Simulation summary

| Formula | Symmetry | System | Functional | Remark | Result |
|---|---|---|---|---|---|
| Te-I | - | Cl at an interstitial site (Cl$_{\mathrm{i}}$) | r2SCAN+rVV10 with HSE06 band edges | an unsure finite-size correction; a lower state may be missing; spin-orbit coupling matters here, and is left out; a charge may not be stable; this method missed its lab check | (-1/+1) charge transition level above the VBM 0.53 eV; (-1/+1) charge transition level below the CBM 0.08 eV |
| gaseous NH2Br | - | name: bromoamine | ωB97X-D3(BJ) | - | zero-point vibrational energy 0.714 eV |
| Na$_2$In | #20 | DFT-r2SCAN optimised structure, a$_0$ < c$_0$ < b$_0$ | LAK + Boltzmann transport with a constant relaxation time | the same calculation in r2SCAN missed its lab check on Hall coefficients for a constant mean free path; its Fermi surface is small, so slight doping could change this greatly | weak-field ordinary Hall coefficient at 295 K with the magnetic field along the a axis -116 ×10⁻¹⁰ m³/C; low-field ordinary Hall constant at 295 K for a field applied along the b direction (positive if hole-like) -284 ×10⁻¹⁰ m³/C; ordinary weak-field Hall coefficient at 295 K with the field along the c axis (negative for electron-like carriers) -365 ×10⁻¹⁰ m³/C; directionally averaged low-field Hall coefficient R$_0$ at T = 295 K -255 ×10⁻¹⁰ m³/C |
| amorphous Al2O3 with 7.2 OH per nm² | - | Mo(C6H6)2 adsorbed on a full inhibitor layer of acetic acid (bound by AcOH + OH* → C2H3O2* + H2O; 5.4 per nm²), less one molecule per cell,, 1.11 nm² cell | transition-state theory on rev-vdW-DF2//r2SCAN+rVV10 | not checked against measurements; a structure isn't fully relaxed; one patch of a glass that a learned potential made; the reference layer relaxed to a lower form; the slab has a lower form; with estimated vibrations | Arrhenius activation energy for molecular desorption (250 °C) 0.51 eV; lg(k$_{des}$/s⁻¹), molecular desorption, T = 150 °C 10.4; lg(k$_{des}$/s⁻¹), molecular desorption, T = 250 °C 11.6; lg(k$_{des}$/s⁻¹), molecular desorption, T = 350 °C 12.3 |